{"compound": "OH-terminated amorphous SiO₂ (4.1 OH nm⁻²)", "system": "reaction Ru(tmm)(CO)3 → Ru(tmm)(CO)2* + CO (Ru(tmm)(CO)3 = tricarbonyl(trimethylenemethane)ruthenium) at a full inhibitor layer of (3-aminopropyl)triethoxysilane (bound by APTES + H* → SiC7H18NO2* + C2H6O; 1.4 per nm²), 1.45 nm² supercell, gas pressure 10 Pa", "method": "transition-state theory on HSE06-D3(BJ)//r2SCAN+rVV10", "remark": "not checked against measurements; from a constrained structure, not a true saddle; one patch of a glass that a learned potential made; the slab has a lower form; with estimated vibrations", "log10 of the first-order rate constant for reaction of the adsorbed species, in s⁻¹, at 250 °C": -9.7}
{"compound": "OH-terminated amorphous Al₂O₃ (7.2 OH nm⁻²)", "system": "reaction PhCOOH → C7H5O2* + H* (by O-H scission; PhCOOH = benzoic acid), 1.11 nm² supercell, gas pressure 10 Pa", "method": "transition-state theory on ωB97M-V//r2SCAN+rVV10", "remark": "r2SCAN+rVV10 missed its lab check on sticking probabilities; includes a surface proton's move; one patch of a glass that a learned potential made; other bonds change too; the slab has a lower form", "log10 of the first-order rate constant for reaction of the adsorbed species, in s⁻¹, at 250 °C": 10.8}
{"compound": "Cu2O(100) with 5.6 bridging OH per nm² (a model of copper's native oxide)", "system": "reaction [C2H3O2]* + Ru(EtCp)2 → EtCp* + [C2H3O2]Ru(EtCp)* (Ru(EtCp)2 = bis(ethylcyclopentadienyl)ruthenium) at a full inhibitor layer of acetic acid (bound by AcOH + OH* → C2H3O2* + H2O; 5.6 per nm²), less one molecule per cell,, 1.43 nm² cell, gas at 10 Pa", "method": "transition-state theory on HSE06-D3(BJ)//r2SCAN+rVV10", "remark": "not checked against measurements; from a constrained structure, not a true saddle; the constraint may raise the top; with estimated vibrations", "log10 of the first-order rate constant for reaction of the adsorbed species, in s⁻¹, at 250 °C": -23.9}
{"compound": "a-Si₃N₄ with 4.3 NH₂/nm² and 4.3 NH/nm²", "system": "reaction N-[C2H6ClSi]* + HfCl4 → N-HfCl3* + [C2H6ClSi]Cl at a full inhibitor layer of dichlorodimethylsilane (bound by SiMe2Cl2 + H* → SiC2H6Cl* + HCl; 2.6 per nm²), 1.16 nm² supercell, gas pressure 10 Pa", "method": "transition-state theory on HSE06-D3(BJ)//r2SCAN+rVV10", "remark": "not checked against measurements; a higher saddle may lie on the way; its edge-sharing tetrahedra may be unusually reactive; one patch of a glass that a learned potential made; the slab has a lower form; with estimated vibrations", "log10 of the first-order rate constant for reaction of the adsorbed species, in s⁻¹, at 250 °C": -16.6}
{"compound": "clean (110) facet of Mo", "system": "reaction Mo(PhEt)2 → Mo(PhEt)* + PhEt* (Mo(PhEt)2 = bis(ethylbenzene)molybdenum) at a full inhibitor layer of butylphosphonic acid (bound by BuPO3H2 → PC4H10O3* + ½ H2; 5.9 per nm²), less one molecule per cell,, 1.54 nm² supercell, gas pressure 10 Pa", "method": "transition-state theory on rev-vdW-DF2//r2SCAN+rVV10", "remark": "not checked against measurements; a structure isn't fully relaxed; a surface atom is drawn up, over an unknown barrier; from a constrained structure, not a true saddle; its electronic state is in doubt; the inhibitors move aside, over an unknown barrier; the reference layer relaxed to a lower form; with estimated vibrations", "log10 of the first-order rate constant for reaction of the adsorbed species, in s⁻¹, at 250 °C": -71.4}
{"compound": "clean (111) facet of Pt", "system": "reaction RuCpEt(CO)2 → Ru(C5H5)(CO)2* + Et* (RuCpEt(CO)2 = dicarbonyl(cyclopentadienyl)(ethyl)ruthenium), 1.07 nm² supercell, gas pressure 10 Pa", "method": "transition-state theory on optB88-vdW//r2SCAN+rVV10", "remark": "r2SCAN+rVV10 missed its lab check on sticking probabilities; a lower path may exist; its electronic state is in doubt; with estimated vibrations", "log10 of the first-order rate constant for reaction of the adsorbed species, in s⁻¹, at 250 °C": 3.2}
{"compound": "clean (0001) facet of Ru", "system": "reaction [C6H5N]H* + RuCp2 → [C6H5N]Ru(C5H5)* + CpH (RuCp2 = bis(cyclopentadienyl)ruthenium) at a full inhibitor layer of aniline (bound by aniline → C6H6N* + ½ H2; 1.9 per nm²), 1.57 nm² supercell, gas pressure 10 Pa", "method": "transition-state theory on optB88-vdW//r2SCAN+rVV10", "remark": "not checked against measurements; with estimated vibrations", "log10 of the first-order rate constant for reaction of the adsorbed species, in s⁻¹, at 250 °C": -10.1}
{"compound": "clean (0001) facet of Co", "system": "reaction [C5H7O2]* + Hf(NMe2)4 → NMe2* + [C5H7O2]Hf(NMe2)3* (Hf(NMe2)4 = tetrakis(dimethylamido)hafnium) at a full inhibitor layer of acetylacetone (enol) (bound by Hacac → C5H7O2* + ½ H2; 2.7 per nm²), less one molecule per cell,, 1.47 nm² supercell, gas pressure 10 Pa", "method": "transition-state theory on optB88-vdW//r2SCAN+rVV10", "remark": "not checked against measurements; from a constrained structure, not a true saddle; with estimated vibrations", "log10 of the first-order rate constant for reaction of the adsorbed species, in s⁻¹, at 250 °C": 8.7}
{"compound": "OH-terminated amorphous TiO₂ (4.1 OH nm⁻²)", "system": "reaction HfCp2Cl2 → Hf(C5H5)2Cl* + Cl* (HfCp2Cl2 = dichlorobis(cyclopentadienyl)hafnium), 1.46 nm² supercell, gas pressure 10 Pa", "method": "transition-state theory on rev-vdW-DF2//r2SCAN+rVV10", "remark": "this method missed its lab check on sticking probabilities; one patch of a glass that a learned potential made", "log10 of the first-order rate constant for reaction of the adsorbed species, in s⁻¹, at 250 °C": 11.4}
{"compound": "clean (111) facet of Cu", "system": "reaction MoO2Cl2 → MoO2Cl* + Cl* at a full inhibitor layer of acetic acid (bound by AcOH → C2H3O2* + ½ H2; 6.7 per nm²), less one molecule per cell,, 1.48 nm² supercell, gas pressure 10 Pa", "method": "transition-state theory on rev-vdW-DF2//r2SCAN+rVV10", "remark": "not checked against measurements; from a constrained structure, not a true saddle; the inhibitors move aside, over an unknown barrier; the top may be a constrained point on the way into the layer; with estimated vibrations", "log10 of the first-order rate constant for reaction of the adsorbed species, in s⁻¹, at 400 °C": 9.6, "log10 of the backward rate constant (s⁻¹) at 400 °C": 7.7, "log10 of the forward rate per site in s⁻¹ at 400 °C, ignoring the reverse reaction": 0.1}
{"compound": "bare W(110)", "system": "reaction [C4H12NSi]* + Ta(NMe2)5 → NMe2* + [C4H12NSi]Ta(NMe2)4* (Ta(NMe2)5 = pentakis(dimethylamido)tantalum) at a full inhibitor layer of bis(dimethylamino)dimethylsilane (bound by SiMe2(NMe2)2 → SiC4H12N* + C2H6N*; 1.3 per nm²), 1.48 nm² cell, gas at 10 Pa", "method": "transition-state theory on rev-vdW-DF2//r2SCAN+rVV10", "remark": "not checked against measurements; from a constrained structure, not a true saddle; with estimated vibrations", "log10 of the first-order rate constant for reaction of the adsorbed species, in s⁻¹, at 250 °C": -32.7}
{"compound": "OH-terminated amorphous HfO₂ (6.7 OH nm⁻²)", "system": "reaction O-H* + HfCp2Me2 → O-Hf(C5H5)Me2* + CpH (HfCp2Me2 = bis(cyclopentadienyl)dimethylhafnium) at a full inhibitor layer of acetylacetone (enol) (bound by Hacac + OH* → C5H7O2* + H2O; 3.3 per nm²), 1.19 nm² supercell, gas pressure 10 Pa", "method": "transition-state theory on rev-vdW-DF2//r2SCAN+rVV10", "remark": "not checked against measurements; from a constrained structure, not a true saddle; one patch of a glass that a learned potential made; with estimated vibrations", "log10 of the first-order rate constant for reaction of the adsorbed species, in s⁻¹, at 250 °C": -29.8}